DFT results

r²SCAN gives a (01-15)-oriented surface of scandium zinc nitride Sc3ZnN in R-3c a vacuum work function of 3.07 eV.
PBEsol gives the (01-3) surface of LaTi7Ta8C16 in P-1 a vacuum work function of 3.48 eV.
r²SCAN predicts that a (11-21)-oriented surface of intermetallic Nb2W3Mo4 in P-3m1 has a vacuum work function of 4.16 eV.
r²SCAN gives a (1 0 1)-oriented surface of Ti2GeSi3 in C222_1 a vacuum work function of 4.30 eV.
r²SCAN predicts that the (10-11) surface of Ni3Si4 in R-3m (no spin) has a vacuum work function of 4.85 eV.
r²SCAN predicts that a (1 1 3)-oriented surface of platinum tin silicide Pt5SnSi in P4/mmm has a vacuum work function of 5.04 eV.
r²SCAN predicts that a (3 0 -2)-oriented surface of scandium carbide Sc5C in C2/m has a vacuum work function of 3.41 eV.
r²SCAN predicts that a (1 1 0)-oriented surface of barium platinum arsenide BaPtAs in P2_13 has a vacuum work function of 2.00 eV.
r²SCAN gives a (1 0 -1)-oriented surface of eta2-CuAl a vacuum work function of 4.41 eV.
r²SCAN gives a (01-14)-oriented surface of intermetallic Nd3MgIn2 in P-3m1 a vacuum work function of 3.35 eV.
r²SCAN gives a (0 4 1)-oriented surface of strontium calcium indium nitride SrCaInN in Cmcm a vacuum work function of 2.97 eV.
PBEsol predicts that the (10-10) surface of IrSb in P63/mmc has a vacuum work function of 4.78 eV.